A sheet of BN (P-6m2) (4 layers) was studied in rev-vdW-DF2 (remark: doubtful), where its ionization energy equals 6.0 eV.

Within GGA-PBEsol, a Ni2Al3(10-11) slab (No. 166) (7.1 Å thick) is found to have a work function of 4.4 eV.

Within GGA-PBEsol, a B2 nickel monoaluminide(110) slab (6.1 Å thick) (remark: doubtful: it includes the strain energy of another functional's geometry) is found to have a surface energy of 1.9 J/m2.

ordered InP0.8As0.2 (No. 8) was studied in SCAN, where its theoretical widest gap near the Fermi level equals 0.681 eV and its theoretical gap between filled and empty levels equals 0.681 eV.

Within HSE06@PBE, a sheet of WMoTe4 (Pmma) (1 layer) is found to have a theoretical smallest direct gap of 1.602 eV.

Within GGA-PBEsol, an In6P3Sb2As(010) slab (No. 8) (19.5 Å thick) is found to have an ionization energy of 4.7 eV.

Within r²SCAN, the (010) surface of HfTi3N2 (Amm2) (10.4 Å film) is found to have a mean distance to the nearest neighbour of 2.077 Å, a distance between the film's outermost nuclei of 9.539 Å and a shortest distance between two atoms of 2.001 Å.

Within PBEsol+D3(BJ), Na4SeSO8 (No. 22) (remark: doubtful: it includes the strain energy of another functional's geometry) is found to have a formation energy of -1.7 eV/atom.

Nb_Zr in C15 Zn2Zr (No. 227) (site fraction 1/8) was studied in rev-vdW-DF2 (remark: doubtful: it includes the strain energy of another functional's geometry), where its substitution energy equals 0.5 eV.

Within rSCAN, ordered Sn0.25Ge0.5Si1.25C (No. 6) (remark: doubtful: it includes the strain energy of another functional's geometry) is found to have an energy of mixing from Ge3Si5C4 and Sn3Si5C4 in the Pm structure of 11.85 meV/atom.

Within PBE+D4, an ordered AlP0.5As0.5(11-20) slab (No. 160) (5.9 Å thick) is found to have a surface energy of 1.1 J/m2.

The (001) surface of NiWO4 (P2/c) (7.4 Å film) was studied in PBE+U, where its largest spin moment on one atom equals 1.788 μB.

The (110) surface of β-HgS (F-43m) (6.3 Å film) was studied in Stillinger-Weber (force field), where its surface energy equals 0.7 J/m2.

Within GGA-PBEsol, rock salt lanthanum monophosphide (remark: doubtful: it includes the strain energy of another functional's geometry) is found to have a formation energy of -1.6 eV/atom. When it is measured, the formation enthalpy is -1.57 eV/atom (NaCl type).

Sb_Si in HfSiC2 (No. 36) (ε_biaxial = +1.5%, strain plane (10-10) in the ordered-cell basis, doping level 1/8) was studied in r²SCAN (remark: doubtful: it includes the strain energy of another functional's geometry), where its substitution energy equals 2.5 eV.

Lu2S3 (R-3c) was studied in MACE-MPA-0+D3(BJ) (machine-learned potential), where its formation energy equals -2.2 eV/atom.

Within GGA-PBEsol, magnesium hafnate (MgHfO3) (No. 140) is found to have a density of 6.912 g/cm³, a mean distance to the nearest neighbour of 2.090 Å, a lattice constant a of 5.512 Å, a lattice constant c of 7.933 Å and a mean distance from Mg to its 8 nearest neighbours of 2.551 Å.

Within GGA-PBEsol, Nb3ZrC4 (No. 166) is found to have a volume of 11 Å³/atom.

Within GGA-PBE, ordered Na0.5Li0.5CuSe (No. 99) is found to have a formation energy of -0.6 eV/atom.

Within r²SCAN, P_As in In2SrAs2 (No. 194) (site fraction 1/12) is found to have a lattice constant a of 4.240 Å, a lattice constant c of 18.21 Å, a mean distance from the doped site to its 3 nearest neighbours of 2.653 Å and a change in volume per atom of -0.753 %.

A two-dimensional (2D) nanosheet of 1T-titanium(IV) selenide (No. 164) (3 monolayers) was studied in PBE+D3(BJ), where its cleavage energy equals 0.6 J/m2.

Within PET-OMat-S (machine-learned potential), the (110) surface of zinc-blende GaSb (F-43m) (4.4 Å film) is found to have a surface energy of 0.4 J/m2.

Within r²SCAN, an ordered Ge0.5Si0.5O2(010) slab (No. 65) (6.1 Å thick) is found to have a mean distance to the nearest neighbour of 1.771 Å, a distance between the film's outermost nuclei of 5.580 Å and a shortest distance between two atoms of 1.679 Å.

Within PET-OMat-S (machine-learned potential), NiCoB2 (No. 38) is found to have a shear modulus (Hill average) of 120.9 GPa and a Young's modulus (Hill average) of 316.3 GPa.